First-principles data

crystal & symmetry & system & theory & density of electronic states g(E) within roughly 0.4 eV on either side of the Fermi level [states/eV per atom] \\
\hline
Sr8PtBi5 & I-4 & - & r²SCAN+SOC & 0.384 \\
InRh2P & Pmmn & neutral rhodium-on-indium antisite, 32-atom cell & optPBE-vdW & 0.443 \\